Calculated properties

Q: What does r²SCAN+rVV10 give for OH-terminated a-Al₂O₃ (rearranged) after substitution of Br for 5.4 OH per nm² (lateral cell area of 1.11 nm²) (remark: a rebuilt layer, which a real surface needn't reach; one patch of a glass that a learned potential made)?
A: The n_bb,broken per simulation cell is 5.

Task: estimate the r²SCAN+rVV10 result for initially clean Rh(100) after adsorption of 7.0 O atoms per nm² (lateral cell area of 1.15 nm²) (remark: its electronic state is in doubt).
Answer: n_bb,broken per simulation cell 0.0